DFT results

CH3NH2 adsorbed on Co/Si-terminated CoSi2(110)
functional: rev-vdW-DF2
remark: this method missed its lab check on binding energies
adsorption free energy in the harmonic approximation at 200 °C and 10 Pa: 0.07 eV
adsorption free energy in the harmonic approximation at 300 °C and 10 Pa: 0.32 eV
adsorption free energy in the harmonic approximation at 400 °C and 10 Pa: 0.56 eV

bare Rh(111), C atom (bonded to 3 H and Si; one of 2 alike) of intact adsorbed SiMe2(NMe2)2, coverage 1.01 per nm²
functional: PBEsol ΔSCF on r2SCAN+rVV10 geometries
remark: not checked against measurements; the hole is probably overscreened in this small cell
ΔBE(C 1s) vs. C bonded to 3 H and Si in Me2Si(NMe2)2(g) after adding Φ of the adsorbate-free surface: 0.04 eV

low-density non-crystalline InGaZnO4 (mass density 4.75 g/cm³), Zn atom (bonded to 4 O; 3.60 Å from the defect) at an O vacancy holding one H (charge +1; as H on metal; the missing O was bonded to 1 Ga and 3 Zn; nearest metals Ga at 1.7 Å, Zn at 2.0 Å, Zn at 2.3 Å, Zn at 2.6 Å and Ga at 3.8 Å)
functional: LAK on r2SCAN geometries
remark: such values missed their lab check; a learned potential made the glass
⁶⁷Zn quadrupolar coupling constant C_Q: 24.4 MHz

gas-phase reaction Al(CH3CH(CH3)O)Cl2 → Al(CH3CH(CH3)O)Cl + Cl
functional: a collision-limit estimate on PBE0-D3(BJ) with Lindemann falloff
remark: not checked against measurements
log10 of the upper limit to the rate constant in s⁻¹ at 300 °C in 100 Pa of N2: -26.3

cleavage of adsorbed cyclo[CH(SiI2)CHCHCHCH] into adsorbed cyclopentadienyl and adsorbed SiI2 on the mixed Co/Si-terminated CoSi(100) surface
functional: RPBE//rev-vdW-DF2
remark: a bond is so stretched that an adsorbate may be little more than its pieces; the barrier may be far too high, as the path may not begin at the reactant's lowest pose
forward barrier Ea,fwd, referenced to the adsorbed reactant: 0.72 eV

bare Ru(0001), Mo atom (in Cl4Mo; bonded to 4 Cl, and to Ru of the surface) of the adsorbed product of the step MoCl5 → MoCl4* + Cl*, coverage 0.99 per nm²
functional: r2SCAN on r2SCAN+rVV10 geometries
remark: the product may have lower forms
net Bader charge of the molybdenum atom in the ground state: 1.33 e
net Bader charge of the core-ionized molybdenum atom, core-hole charge included: 0.92 e
site-resolved Mo spin moment in the electronic ground state: 1.11 μB
spin magnetic moment localised on the molybdenum site with the core-level vacancy present: 0.00 μB
Bader electrons gained by the adsorbate upon core-hole creation (overestimates the charge transfer): 1.25

the gas-phase dissociative ionization e⁻ + SeI3 → SeI2⁺ + I + 2 e⁻
functional: r2SCAN-D4//ωB97X-D3(BJ)
remark: not checked against measurements
thermochemical onset at 0 K: 8.98 eV

Ge–H bond cleavage in the germanium cluster model GeH2(GeH3)-H by OH⁻ in aqueous solution, 3 additional explicit water molecules, 1 M etchant, direct pathway without adduct formation
functional: ωB97M-V/SMD//B3LYP-D4
remark: this method missed its lab check; no saddle was found, so a constrained structure stands in for it
electronic energy of the first transition state relative to the separated reactants (Ge-O forms, Ge-H breaks and H transfer): 71.0 kJ/mol

monoclinic ZrO2 (P21/c), interstitial Mn
functional: DFT (r2SCAN)
QTAIM charge of the Mn atom with the defect in the +4 charge state: 1.86 e
QTAIM charge of the Mn atom with the defect in the +3 charge state: 1.66 e
QTAIM charge of the Mn atom with the defect in the +2 charge state: 1.32 e
QTAIM charge of the Mn atom with the defect in the -1 charge state: 0.57 e
QTAIM charge of the Mn atom with the defect in the -2 charge state: 0.35 e

the second intermediate in the aqueous cleavage of the Si-O bond of Si(OSiH3)F2-OSiH3 (a cluster model of SiO2) by HF with H3PO4, 3 further explicit waters, etchant at 1 mol/L, its parts already together, associative path; at this point: adduct
functional: ωB97M-V/SMD//B3LYP-D4
Wiberg bond index (WBI) for the Si-O bond to the departing group: 0.42
charge of the central Si in Knizia's intrinsic atomic orbital scheme: 2.02 e
leaving O atom charge (IAO): -0.87 e

a 3-atom Mn cluster on TiN(111), with a full layer of NH in the places of the next N, lowest form found, unreacted with the surface
functional: r2SCAN+rVV10
remark: this method missed its lab check; rests on an intact structure that is metastable against reacting with the surface; its magnetic state differs between methods; an idealized termination
energy released per atom when isolated adatoms aggregate into the cluster (positive if exothermic): 0.08 eV
energy required to detach a single atom from the cluster onto the bare surface as an isolated adatom: 0.07 eV
average binding energy per atom of the supported cluster, free-atom reference (positive = bound): 2.36 eV

Cl_O defect in a-In-Ga-Zn-O with a cation ratio of In:Ga:Zn = 2:2:1, O site with d(O–Ga) = 1.93 Å, d(O–In) = 2.09, 2.15 Å and d(O–Zn) = 2.15 Å in the defect-free cell, εF at CBM, μ = ½E(Cl2) and ½E(O2)
functional: HSE06 (relaxed in HSE06)
remark: a learned potential made the glass; not checked against measurements; one site in one model
ΔEf (charge +1): 2.64 eV

amorphous ternary oxide containing indium and gallium in a mole ratio of 3 to 1, 14 O atoms (those within 4 Å of the defect) at an O vacancy (charge +2; the missing O was bonded to 3 In and 1 Ga; nearest metals In at 2.2 Å, Ga at 2.3 Å, In at 2.3 Å, In at 2.8 Å and Ga at 3.1 Å)
functional: DFT (r2SCAN)
remark: not checked against measurements; a learned potential made the glass; without the cell's charged background, about 0.2 eV higher per unit of positive charge
mean O 1s ΔBE (initial state, same atoms, defective minus defect-free): 0.27 eV

gaseous CdI2
functional: PBE0-D3(BJ)
permanent electric dipole moment: 0.00 D
highest occupied molecular orbital (HOMO) energy: -7.73 eV
calculated HOMO-LUMO energy gap: 5.46 eV
zero-point vibrational energy: 3.1 kJ/mol
standard-state entropy at 298 K: 316 J/(mol K)
harmonic vibrational frequency of the most intense IR band: 266 cm-1

*MoOCl → *MoCl + *O on Mo3Si(110) (Si-terminated)
functional: RPBE//rev-vdW-DF2
remark: this method puts whole depositions too far uphill
reaction energy for separately adsorbed reactants and products: 0.29 eV

gas-phase dissociative ionization e⁻ + SiMeBr → SiMe + Br⁺ + 2 e⁻
functional: B2GP-PLYP-D3(BJ)//ωB97X-D3(BJ)
remark: not checked against measurements
thermochemical onset at 0 K: 15.48 eV